When Si substituting for Ge in LiScPtGe in F-43m (1 in 8) is calculated with GW (G0W0@PBE), the computed largest eigenvalue gap in the neighborhood of the Fermi level is 1.244 eV and the computed energy of the lowest unoccupied state relative to the highest occupied state is 1.244 eV. We ran HSE06 on Rh substituting for Nb in KNbO3 in Pm (1 in 6) (remark: doubtful) and found that its computed largest eigenvalue gap in the neighborhood of the Fermi level is 1.572 eV. We ran HSE06 on the neutral silver self-interstitial in Ag5F3Br2 in C2/m, no. 12 (30-atom host supercell) and found that its computed largest eigenvalue gap in the neighborhood of the Fermi level is 0.787 eV and its computed energy of the lowest unoccupied state relative to the highest occupied state is 0.000 eV. We ran PBEsol on an oxygen-on-nitrogen substitution in Ba4NaB3N6 in Im-3m, no. 229 (1/12 substitution) and found that its computed largest eigenvalue gap in the neighborhood of the Fermi level is 1.744 eV and its computed energy of the lowest unoccupied state relative to the highest occupied state is 0.000 eV. We ran LMBJ on Al7P4As3 in C2, no. 5 and found that its computed largest eigenvalue gap in the neighborhood of the Fermi level is 2.212 eV and its computed energy of the lowest unoccupied state relative to the highest occupied state is 2.212 eV. We ran r2SCAN+D4 on a neutral chlorine-site vacancy in BiAgFr2Cl6 in Fm-3m, no. 225 (30-atom host supercell) and found that its computed largest eigenvalue gap in the neighborhood of the Fermi level is 0.922 eV and its computed energy of the lowest unoccupied state relative to the highest occupied state is 0.804 eV. We ran r2SCANh on S substituting for O in TlSbO3 in R-3 (1 in 18) and found that its computed largest eigenvalue gap in the neighborhood of the Fermi level is 3.662 eV and its computed energy of the lowest unoccupied state relative to the highest occupied state is 3.662 eV. We ran HSE06 on the neutral oxygen self-interstitial in PbSiO3 in P2/c, no. 13 (60-atom host supercell) and found that its computed largest eigenvalue gap in the neighborhood of the Fermi level is 4.240 eV and its computed energy of the lowest unoccupied state relative to the highest occupied state is 4.240 eV.